{"formula": "gas-phase diatomic SeBr dissociating to Se + Br", "xc": "CCSD(T)//ωB97X-D3(BJ)", "remark": "not checked against measurements", "D_0 [eV]": 2.21}
{"formula": "low-density amorphous InGaZnO₄ (4.75 g/cm³)", "case": "Ga atom (neighbours O at 1.83, 1.85 and 1.92 Å; H at 1.61 Å; nearest metal In at 2.90 Å; 1.61 Å from the defect) at interstitial H (charge -1; as H on metal; nearest metals Ga at 1.6 Å, In at 2.2 Å, Zn at 3.5 Å, Zn at 3.8 Å and In at 4.0 Å)", "xc": "r2SCAN meta-GGA", "remark": "such values missed their lab check; a learned potential made the glass; usually not the lowest form at this charge", "quadrupole interaction constant C_Q of the ⁷¹Ga nucleus [MHz]": 13.7, "asymmetry parameter of the nuclear quadrupole interaction": 0.74}